Calculated properties

DFT (LDA) run on Pb4 S1 Se1 Te2 (space group C2/m), -1.5% uniaxial strain along [100] (remark: doubtful: the gap is so narrow that the bands may be inverted) finished: reciprocal of the direction-averaged inverse hole effective mass = 0.093 m₀
DFT (LDA) run on In1 N2 Sc1 (space group Pna21) (remark: doubtful) finished: reciprocal of the direction-averaged inverse hole effective mass = 2.908 m₀
GFN1-xTB (tight binding) run on Ge1 N4 Si2 (space group Cc), -1% biaxial strain in the (001) plane (remark: doubtful) finished: reciprocal of the direction-averaged inverse hole effective mass = 2.740 m₀
DFT-PBE run on GaPSe4 (space group I-4) finished: reciprocal of the direction-averaged inverse hole effective mass = 0.745 m₀
DFT-PBE run on Zn4SnSiO8 (space group I-4) (remark: doubtful) finished: reciprocal of the direction-averaged inverse hole effective mass = 3.163 m₀
GLLB-SC run on C1 Si9 (space group I-4) finished: reciprocal of the direction-averaged inverse hole effective mass = 0.371 m₀
PBEsol+D3 run on B4PSb3 (space group Amm2) finished: reciprocal of the direction-averaged inverse hole effective mass = 0.223 m₀
r2SCAN+D3(BJ) run on Br1 F3 (space group Cmc21) finished: reciprocal of the direction-averaged inverse hole effective mass = 2.090 m₀